Q: What does DFT (r2SCAN) give for Li2Cd2Zn (P4/m)?
A: The bandwidth of hyperbolic dispersion is 0.00 eV, the chroma in the L*a*b* color space is 3, the CIELAB L* is 90, the red–green coordinate a* is -1, the CIELAB b* is -2 and the minimum plasma energy over polarizations is 6.63 eV.

Q: What does DFT (r2SCAN) give for rutile palladium dioxide?
A: The bandwidth of hyperbolic dispersion is 0.00 eV, the chroma in the L*a*b* color space is 10, the CIELAB L* is 64, the red–green coordinate a* is -8, the CIELAB b* is -7 and the minimum plasma energy over polarizations is 2.98 eV.

Task: estimate the DFT (r2SCAN) result for PtGe2 (Fm-3m).
Answer: bandwidth of hyperbolic dispersion 0.00 eV, chroma in the L*a*b* color space 4, CIELAB L* 78, red–green coordinate a* -2, CIELAB b* -4 and minimum plasma energy over polarizations 6.23 eV

Task: estimate the DFT (r2SCAN) result for AgBiO3 (R-3c).
Answer: bandwidth of hyperbolic dispersion 0.00 eV, chroma in the L*a*b* color space 29, CIELAB L* 70, red–green coordinate a* 0.00, CIELAB b* 29 and solar absorptance of a flat surface 64 %

Q: What does DFT (r2SCAN) give for CaYGa2Si2 (P-6m2)?
A: The bandwidth of hyperbolic dispersion is 0.00 eV, the chroma in the L*a*b* color space is 3, the CIELAB L* is 75, the red–green coordinate a* is -1, the CIELAB b* is 2 and the minimum plasma energy over polarizations is 3.58 eV.

Task: estimate the r2SCAN+rVV10 result for RbHf2Se6 (Immm).
Answer: bandwidth of hyperbolic dispersion 1.92 eV, chroma in the L*a*b* color space 15, CIELAB L* 67, red–green coordinate a* -1, CIELAB b* 15 and minimum plasma energy over polarizations 0.06 eV

Q: What does DFT (r2SCAN) give for ThB6 (Pm-3m)?
A: The bandwidth of hyperbolic dispersion is 0.00 eV, the chroma in the L*a*b* color space is 13, the CIELAB L* is 61, the red–green coordinate a* is 13, the CIELAB b* is 0.00 and the minimum plasma energy over polarizations is 6.57 eV.

Task: estimate the r2SCAN+rVV10 result for Ir3Pt4Cu2 (P-3m1).
Answer: bandwidth of hyperbolic dispersion 0.00 eV, chroma in the L*a*b* color space 3, CIELAB L* 89, red–green coordinate a* 0.00, CIELAB b* 3 and minimum plasma energy over polarizations 4.62 eV

Q: What does r2SCAN+rVV10 give for Li2AuBi2 (I41/amd)?
A: The bandwidth of hyperbolic dispersion is 0.00 eV, the chroma in the L*a*b* color space is 5, the CIELAB L* is 73, the red–green coordinate a* is 5, the CIELAB b* is -2 and the minimum plasma energy over polarizations is 2.80 eV.

Task: estimate the DFT (r2SCAN) result for Li2Pd2Sn (R-3m).
Answer: bandwidth of hyperbolic dispersion 0.00 eV, chroma in the L*a*b* color space 15, CIELAB L* 85, red–green coordinate a* 3, CIELAB b* 14 and minimum plasma energy over polarizations 5.22 eV

Task: estimate the r2SCAN+rVV10 result for CsRe2P2 (I4/mmm).
Answer: bandwidth of hyperbolic dispersion 0.52 eV, chroma in the L*a*b* color space 1, CIELAB L* 69, red–green coordinate a* 1, CIELAB b* 1 and minimum plasma energy over polarizations 1.15 eV

Task: estimate the r2SCAN+rVV10 result for platinum ditelluride (P-3m1).
Answer: bandwidth of hyperbolic dispersion 0.00 eV, chroma in the L*a*b* color space 3, CIELAB L* 84, red–green coordinate a* -3, CIELAB b* 1 and minimum plasma energy over polarizations 4.00 eV

Task: estimate the DFT (r2SCAN) result for tetragonal chromium monoboride.
Answer: bandwidth of hyperbolic dispersion 0.00 eV, chroma in the L*a*b* color space 7, CIELAB L* 77, red–green coordinate a* 3, CIELAB b* 7 and minimum plasma energy over polarizations 3.21 eV

Task: estimate the DFT (r2SCAN) result for MgPtAl2 (Cmcm).
Answer: bandwidth of hyperbolic dispersion 0.00 eV, chroma in the L*a*b* color space 10, CIELAB L* 79, red–green coordinate a* 7, CIELAB b* 7 and minimum plasma energy over polarizations 4.38 eV

Task: estimate the DFT (r2SCAN) result for Ba3SrIr2 (P-3m1).
Answer: bandwidth of hyperbolic dispersion 0.00 eV, chroma in the L*a*b* color space 4, CIELAB L* 66, red–green coordinate a* -4, CIELAB b* 0.00 and minimum plasma energy over polarizations 1.63 eV

Task: estimate the DFT (r2SCAN) result for CsCl-type CaHg.
Answer: bandwidth of hyperbolic dispersion 0.00 eV, chroma in the L*a*b* color space 14, CIELAB L* 85, red–green coordinate a* 5, CIELAB b* 13 and minimum plasma energy over polarizations 6.69 eV

Task: estimate the DFT (r2SCAN) result for SrTl3 (Pm-3m).
Answer: bandwidth of hyperbolic dispersion 0.00 eV, chroma in the L*a*b* color space 5, CIELAB L* 94, red–green coordinate a* 0.00, CIELAB b* 5 and minimum plasma energy over polarizations 7.14 eV

Q: What does DFT (r2SCAN) give for MgPtGe (Pnma)?
A: The bandwidth of hyperbolic dispersion is 0.00 eV, the chroma in the L*a*b* color space is 17, the CIELAB L* is 86, the red–green coordinate a* is -4, the CIELAB b* is 17 and the minimum plasma energy over polarizations is 4.23 eV.

Q: What does r2SCAN+rVV10 give for Hf4C3F2 (P-3m1)?
A: The bandwidth of hyperbolic dispersion is 0.57 eV, the chroma in the L*a*b* color space is 19, the CIELAB L* is 62, the red–green coordinate a* is 8, the CIELAB b* is 18 and the minimum plasma energy over polarizations is 0.27 eV.

Task: estimate the r2SCAN+rVV10 result for Na2Cd3SnAs4 (Cm).
Answer: bandwidth of hyperbolic dispersion 0.00 eV, chroma in the L*a*b* color space 5, CIELAB L* 66, red–green coordinate a* 1, CIELAB b* -5 and solar absorptance of a flat surface 66 %

Task: estimate the DFT (r2SCAN) result for YRu2OsB2 (Cmmm).
Answer: bandwidth of hyperbolic dispersion 0.00 eV, chroma in the L*a*b* color space 11, CIELAB L* 73, red–green coordinate a* 11, CIELAB b* 2 and minimum plasma energy over polarizations 3.77 eV

Q: What does r2SCAN+rVV10 give for HfZr3OCl4 (R3m)?
A: The bandwidth of hyperbolic dispersion is 0.00 eV, the chroma in the L*a*b* color space is 3, the CIELAB L* is 65, the red–green coordinate a* is 2, the CIELAB b* is -1 and the solar absorptance of a flat surface is 66 %.

Task: estimate the DFT (r2SCAN) result for CaNi2Ge2 (I4/mmm).
Answer: bandwidth of hyperbolic dispersion 0.00 eV, chroma in the L*a*b* color space 6, CIELAB L* 68, red–green coordinate a* 5, minimum plasma energy over polarizations 5.30 eV and plasmonic FOM (−Re ε/Im ε) at 633 nm 0.20

Task: estimate the DFT (r2SCAN) result for LiPtSb (P63mc).
Answer: bandwidth of hyperbolic dispersion 0.00 eV, chroma in the L*a*b* color space 23, CIELAB L* 81, red–green coordinate a* -5, CIELAB b* 22 and minimum plasma energy over polarizations 5.80 eV

Q: What does DFT (r2SCAN) give for MgHgPb (F-43m)?
A: The bandwidth of hyperbolic dispersion is 0.00 eV, the chroma in the L*a*b* color space is 9, the CIELAB L* is 89, the red–green coordinate a* is -7, the CIELAB b* is 6 and the minimum plasma energy over polarizations is 4.71 eV.

Task: estimate the DFT (r2SCAN) result for honeycomb sodium iridate.
Answer: bandwidth of hyperbolic dispersion 0.31 eV, chroma in the L*a*b* color space 12, CIELAB L* 43, red–green coordinate a* 0.00, CIELAB b* -12 and solar absorptance of a flat surface 79 %

Task: estimate the r2SCAN+rVV10 result for KTlGe (P63/mmc).
Answer: bandwidth of hyperbolic dispersion 0.39 eV, chroma in the L*a*b* color space 11, CIELAB L* 69, red–green coordinate a* 0.00, CIELAB b* -11 and solar absorptance of a flat surface 58 %

Task: estimate the DFT (r2SCAN) result for HfBr (R-3m).
Answer: bandwidth of hyperbolic dispersion 0.00 eV, chroma in the L*a*b* color space 8, CIELAB L* 64, red–green coordinate a* 0.00, CIELAB b* -8 and solar absorptance of a flat surface 68 %

Task: estimate the DFT (r2SCAN) result for CaCu2Si2 (I4/mmm).
Answer: bandwidth of hyperbolic dispersion 0.00 eV, chroma in the L*a*b* color space 6, CIELAB L* 66, red–green coordinate a* 4, CIELAB b* -4 and minimum plasma energy over polarizations 5.59 eV

Task: estimate the DFT (r2SCAN) result for BaMg2Cd2 (P4/nmm).
Answer: bandwidth of hyperbolic dispersion 0.00 eV, chroma in the L*a*b* color space 6, CIELAB L* 79, red–green coordinate a* 6, CIELAB b* 0.00 and minimum plasma energy over polarizations 3.67 eV

Task: estimate the DFT (r2SCAN) result for NbAs2 (C2/m).
Answer: bandwidth of hyperbolic dispersion 0.00 eV, chroma in the L*a*b* color space 1, CIELAB L* 75, red–green coordinate a* 1, CIELAB b* -1 and solar absorptance of a flat surface 52 %

Task: estimate the DFT (r2SCAN) result for LiMgGa (P3m1).
Answer: bandwidth of hyperbolic dispersion 0.00 eV, chroma in the L*a*b* color space 8, CIELAB L* 84, red–green coordinate a* 1, CIELAB b* -8 and minimum plasma energy over polarizations 4.93 eV